half-Heusler TiNiSi
functional: r2SCAN
calculated minimum direct band gap: 1.57 eV

K2USb2S6 (C2/m)
functional: HSE06
calculated minimum direct band gap: 2.28 eV